Computed values

* In4Rb (I4/mmm): DFT (PBEsol) minimum optical phonon frequency ω_min at the Γ point (imaginary modes negative) 40.66 cm^-1, basal-plane ρe-ph at 300 K 16.08 micro-ohm cm, phonon-limited resistivity along the c axis at 300 K 50.43 micro-ohm cm, electron-phonon mass enhancement parameter λ 0.382, electronic mean free path at T = 300 K 10.80 nm
* Cd3In3P3Se2S (Cm): HSE06 hybrid DFT minimum optical phonon frequency ω_min at the Γ point (imaginary modes negative) 47.37 cm^-1
* Au2RhSc (P4/mmm), uniaxial [110] strain of +3%, laterally clamped: HSE06 hybrid DFT minimum optical phonon frequency ω_min at the Γ point (imaginary modes negative) 88.78 cm^-1
* HgPb3SeTe3 (Amm2): HISS minimum optical phonon frequency ω_min at the Γ point (imaginary modes negative) 28.88 cm^-1
* moganite (SiO2), (100) plane strained biaxially by +1.5%: r2SCAN meta-GGA minimum optical phonon frequency ω_min at the Γ point (imaginary modes negative) 57.29 cm^-1, average high-frequency dielectric constant 2.337, static refractive index n(0) averaged over directions 1.529 [experiment: unstrained SiO2 (amorphous): electronic permittivity 2.098 (extrapolated from visible refractive index, refractive index dispersion), refractive index 1.46 (infrared)]
* PtNbHfS6 (P3m1), in the HfTiPtS6 lattice: r²SCAN+rVV10 minimum optical phonon frequency ω_min at the Γ point (imaginary modes negative) 24.55 cm^-1
* TiZrPb2O6 (Cm), (010) plane strained biaxially by -4.5%: HSE06 hybrid DFT minimum optical phonon frequency ω_min at the Γ point (imaginary modes negative) 19.05 cm^-1
* ZnSr2Se2F2 (P-4m2), in the Sr2ZnTe2F2 lattice: SevenNet-l3i5 (machine-learned potential) minimum optical phonon frequency ω_min at the Γ point (imaginary modes negative) 31.18 cm^-1